formula; symmetry; case; functional; median ħω of optical transitions [eV]; energy difference ΔE with respect to the unstrained lattice [meV/atom]; average in-plane stress (tensile positive) [GPa]
orthorhombic perovskite bismuth indate; No. 33; +2.25% (100) biaxial strain, out-of-plane dimension fixed; r²SCAN; 6.324; 8.000; 4.192